Simulation summary

At the r²SCAN+rVV10 level, Ba3AcInS6 (space group R-3c, rhombohedral) shows an energy above hull (E_hull) of 0.0 meV atom⁻¹, a cohesive energy (E_coh) of 5.02 eV atom⁻¹, a ρ of 5.11 g/cm³ and a formation energy per atom including spin-orbit coupling of -2.143 eV atom⁻¹.